DFT results

AM05 gives cubic V3Ni (space group Pm-3n) an electronic DOS in a window of about ±0.4 eV centered on the Fermi energy of 1.346 states/eV per atom. TASK predicts that the neutral Va_Ca defect in hexagonal SrCaNi4Sn2 (space group P-6m2) (simulation box of 32 atoms) has an electronic DOS in a window of about ±0.4 eV centered on the Fermi energy of 0.607 states/eV per atom. vdW-DF-C09 gives the Sr_K defect in rhombohedral KPtF6 (space group R-3m) (25% Sr substitution) an electronic DOS in a window of about ±0.4 eV centered on the Fermi energy of 0.842 states/eV per atom. MS0 predicts that V3Ru (space group Fm-3m) has an electronic DOS in a window of about ±0.4 eV centered on the Fermi energy of 0.673 states/eV per atom. PBEsol gives orthorhombic TiCoAl4 (space group Amm2) an electronic DOS in a window of about ±0.4 eV centered on the Fermi energy of 0.564 states/eV per atom. r²SCAN predicts that the neutral Va_Cl defect (site 1 of 2) in monoclinic RuCl2Br (space group Cc) (simulation box of 32 atoms) has an electronic DOS in a window of about ±0.4 eV centered on the Fermi energy of 0.629 states/eV per atom. r²SCAN predicts that Co5In2Ni (space group Cm) has an electronic DOS in a window of about ±0.4 eV centered on the Fermi energy of 0.848 states/eV per atom, a near-E_F spin polarization of -63.16 % and a maximum local spin moment of 2.127 Bohr magnetons. GAM predicts that Mg2Ga9Al (space group P4/mmm) has an electronic DOS in a window of about ±0.4 eV centered on the Fermi energy of 0.385 states/eV per atom. HSE06 predicts that the neutral Ru_Rh defect (next to 2 Pt, 4 Rh and 6 Ru) in monoclinic Ru5Rh4Pt (space group Pm) (simulation box of 40 atoms) has an electronic DOS in a window of about ±0.4 eV centered on the Fermi energy of 0.882 states/eV per atom. vdW-DF predicts that trigonal Au2CuSn3 (space group P312) has an electronic DOS in a window of about ±0.4 eV centered on the Fermi energy of 0.377 states/eV per atom. HSE06 predicts that the W_Nb defect (site 3 of 4) in trigonal Nb2CN (space group P3m1) (6.25% W substitution) has an electronic DOS in a window of about ±0.4 eV centered on the Fermi energy of 0.311 states/eV per atom. r2SCAN+rVV10 gives the Cr_Mn defect in tetragonal Hf2MnRh (space group P4/mmm) (1 in every 8 substituted) an electronic DOS in a window of about ±0.4 eV centered on the Fermi energy of 0.401 states/eV per atom, a near-E_F spin polarization of -24.05 %, a total spin moment per cell of 1.402 Bohr magnetons and a maximum local spin moment of 1.795 Bohr magnetons. SG4 gives Ga substituting for Si in ZrCoSi (space group Pnma) (1 in 8) an electronic DOS in a window of about ±0.4 eV centered on the Fermi energy of 0.716 states/eV per atom. LDA gives the As_C defect (4-fold site) in orthorhombic GeSi3C3Sn (space group Amm2) (1 in every 12 substituted) an electronic DOS in a window of about ±0.4 eV centered on the Fermi energy of 0.128 states/eV per atom. optB88-vdW gives the Zn_Al defect (next to 12 Al) in cubic AuAl7 (space group Fm-3m) (1 in every 56 substituted) (remark: doubtful) an electronic DOS in a window of about ±0.4 eV centered on the Fermi energy of 0.379 states/eV per atom. optPBE-vdW predicts that body-centered cubic Nb has an electronic DOS in a window of about ±0.4 eV centered on the Fermi energy of 1.441 states/eV per atom. HSE06 gives the Ru_Ir defect in tetragonal Ir2CuZn5 (space group I4/mmm) (1 in every 8 substituted) an electronic DOS in a window of about ±0.4 eV centered on the Fermi energy of 0.266 states/eV per atom. PBEsol predicts that tetragonal AuSnBi2 (space group P4/nmm) has an electronic DOS in a window of about ±0.4 eV centered on the Fermi energy of 0.548 states/eV per atom. HSE06 gives Ba substituting for Ca in Ca2Rh4InGa3 (space group C222) (1 in 6) an electronic DOS in a window of about ±0.4 eV centered on the Fermi energy of 0.333 states/eV per atom. PBEsol predicts that monoclinic Ca6MgGa (space group C2/m) has an electronic DOS in a window of about ±0.4 eV centered on the Fermi energy of 0.887 states/eV per atom. SCAN+rVV10 gives the neutral Va_Ba defect (4-fold site) in tetragonal Ba5BiAs2 (space group I4/mcm) (simulation box of 32 atoms) an electronic DOS in a window of about ±0.4 eV centered on the Fermi energy of 0.347 states/eV per atom. rev-vdW-DF2 gives Pt4SSe3Te4 (space group Pm) an electronic DOS in a window of about ±0.4 eV centered on the Fermi energy of 0.349 states/eV per atom. PBEsol gives the neutral H_i defect in hexagonal BaPt3Cu2 (space group P6/mmm) (simulation box of 36 atoms) an electronic DOS in a window of about ±0.4 eV centered on the Fermi energy of 0.494 states/eV per atom. rSCAN gives tetragonal YTiIr2Al (space group I-4m2) an electronic DOS in a window of about ±0.4 eV centered on the Fermi energy of 0.692 states/eV per atom.